{"compound": "orthorhombic GaPt₅", "space_group": "Cmmm", "method": "r2SCAN+rVV10", "near-Fermi-level density of states (DOS, window half-width ≈ 0.2 eV) [states/eV per atom]": 0.812}
{"compound": "triclinic LiS₈", "space_group": "P-1", "method": "rVV10", "near-Fermi-level density of states (DOS, window half-width ≈ 0.2 eV) [states/eV per atom]": 0.266}
{"compound": "tetragonal Al₂PdZr₂", "space_group": "P4/mbm", "method": "DFT (LDA)", "near-Fermi-level density of states (DOS, window half-width ≈ 0.2 eV) [states/eV per atom]": 0.482}
{"compound": "Ni3Zn", "space_group": "Pm-3m", "system": "on the lattice of Ni3Al", "method": "DFT-r2SCAN", "near-Fermi-level density of states (DOS, window half-width ≈ 0.2 eV) [states/eV per atom]": 0.667, "average electron speed at the Fermi level [10⁵ m/s]": 3.456, "spin polarization near E_F [%]": -59.12, "largest local magnetic moment (spin contribution) [μB]": 0.522}
{"compound": "Cd4SSeTe2", "space_group": "R-3m", "system": "at 1.5 GPa", "method": "DFT-r2SCAN", "near-Fermi-level density of states (DOS, window half-width ≈ 0.2 eV) [states/eV per atom]": 0.208}
{"compound": "orthorhombic ruthenium dinitride (RuN₂)", "space_group": "Pnnm", "method": "DFT-PBEsol", "near-Fermi-level density of states (DOS, window half-width ≈ 0.2 eV) [states/eV per atom]": 0.379}
{"compound": "monoclinic AlAgRbF₆", "space_group": "C2", "system": "with the lattice vectors of RbAgGaF₆", "method": "DFT-r2SCAN", "remark": "doubtful: the average over energy may be far from the value at the Fermi level itself, and can even change the other way", "near-Fermi-level density of states (DOS, window half-width ≈ 0.2 eV) [states/eV per atom]": 0.618}
{"compound": "cubic WNb", "space_group": "Fd-3m", "system": "-3% uniaxial deformation along [001], cell otherwise fixed", "method": "WC", "near-Fermi-level density of states (DOS, window half-width ≈ 0.2 eV) [states/eV per atom]": 0.606, "average electron speed at the Fermi level [10⁵ m/s]": 7.756}
{"compound": "hexagonal Ru₆Ge₂Si", "space_group": "P-6", "method": "HSEsol", "near-Fermi-level density of states (DOS, window half-width ≈ 0.2 eV) [states/eV per atom]": 0.281}
{"compound": "trigonal Sn₂Ge₃C", "space_group": "P3m1", "method": "HISS", "near-Fermi-level density of states (DOS, window half-width ≈ 0.2 eV) [states/eV per atom]": 0.064, "Voigt–Reuss–Hill shear modulus [GPa]": 53.30, "modulus of elasticity (Hill average) [GPa]": 131.6, "C11 [GPa]": 152.4, "C12 [GPa]": 47.48, "C13 [GPa]": 36.36}
{"compound": "InGeSb2", "space_group": "R-3m", "system": "on the lattice of InSnSb2", "method": "OFR2", "near-Fermi-level density of states (DOS, window half-width ≈ 0.2 eV) [states/eV per atom]": 0.597, "average electron speed at the Fermi level [10⁵ m/s]": 8.920}
{"compound": "hexagonal Pd₅Ru", "space_group": "P-62m", "system": "under uniaxial strain of +3% in the [11-20] direction", "method": "DFT-HSE06", "near-Fermi-level density of states (DOS, window half-width ≈ 0.2 eV) [states/eV per atom]": 1.107, "total energy per atom referenced to zero strain [meV per atom]": 3.622, "stress along the uniaxial loading direction (positive for tension) [GPa]": 3.639}
{"compound": "trigonal PdFeRe", "space_group": "P3m1", "method": "HLE17", "remark": "not the ground state; doubtful", "near-Fermi-level density of states (DOS, window half-width ≈ 0.2 eV) [states/eV per atom]": 1.089, "average electron speed at the Fermi level [10⁵ m/s]": 3.451}
{"compound": "rhombohedral Ti₂BTe", "space_group": "R-3m", "method": "WC", "near-Fermi-level density of states (DOS, window half-width ≈ 0.2 eV) [states/eV per atom]": 0.682, "average electron speed at the Fermi level [10⁵ m/s]": 3.216}
{"compound": "HfNbInC", "space_group": "P-3m1", "method": "r2SCAN+SOC", "near-Fermi-level density of states (DOS, window half-width ≈ 0.2 eV) [states/eV per atom]": 0.263}
{"compound": "hexagonal Ti₂CN", "space_group": "P6₃/mmc", "method": "DFT-PBEsol", "near-Fermi-level density of states (DOS, window half-width ≈ 0.2 eV) [states/eV per atom]": 0.395}